compound  system  method  remark  lower estimate of log10 of the relative uptake rate, Ru(0001) vs. HfO2, at T = 150 °C  lower estimate of log10 of the relative uptake rate, Ru(0001) vs. HfO2, at T = 250 °C  lower estimate of log10 of the relative uptake rate, Ru(0001) vs. HfO2, at T = 350 °C  upper limit of log10 of the uptake rate on Ru(0001) over that on HfO2 at 150 °C  upper limit of log10 of the uptake rate on Ru(0001) over that on HfO2 at 250 °C  upper limit of log10 of the uptake rate on Ru(0001) over that on HfO2 at 350 °C
bare ruthenium(0001) versus amorphous HfO2, OH coverage 6.7 nm⁻²  initial uptake of tricarbonyl(trimethylenemethane)ruthenium after the inhibitor 3-hexyne (100 Pa; a layer with a one-molecule gap in each cell wherever it stays), gas-phase precursor at a pressure of 10 Pa  transition-state theory on rev-vdW-DF2//r2SCAN+rVV10 (no better than guessing on published processes)  this method missed its lab check on sticking probabilities; first steps on ideal surfaces, not a film's selectivity; one patch of a glass that a learned potential made; the limits are for a further step that takes 1 s or no time; this approach missed its lab check on selectivity; uptake on Ru(0001) is rough  -2.8  -2.2  -1.8  -0.4  0.2  0.0